Computed values

Formula  Space group  Functional  Mean plasma energy ħω_p [eV]
HfIn2SiTe  #129  r2SCAN+rVV10, from the Fermi surface  4.59
CaNb2As2P  #164  PBE, from the Fermi surface  2.98
Ta5Ge3  I4/mcm  r2SCAN, from the Fermi surface  4.01
Ir2Pt3Al2P  #111  r2SCAN, from the Fermi surface  2.42
PdBi2  #139  r2SCAN+rVV10, from the Fermi surface  6.46
Ba3SnN  Pnma  r2SCAN+rVV10, from the Fermi surface  2.10
LiSrGe2  #62  r2SCAN+rVV10, from the Fermi surface  2.67
Ca3HgGe  P4/nmm  r2SCAN, from the Fermi surface  3.44
K2BaNi2P2  #12  r2SCAN+rVV10, from the Fermi surface  2.41
CaInN  Cmcm  r2SCAN+rVV10, from the Fermi surface  1.81
BaPr4Pt5  #63  r2SCAN+rVV10, from the Fermi surface  3.99
Ca4In2N  #141  r2SCAN+rVV10, from the Fermi surface  2.55
anti-CdCl2-type Y2C  -  r2SCAN+rVV10, from the Fermi surface  2.49
Zr3As  #82  r2SCAN, from the Fermi surface  1.48
Zr4RhPd  I422  r2SCAN, from the Fermi surface  3.14
RbGa7  #166  r2SCAN, from the Fermi surface  2.50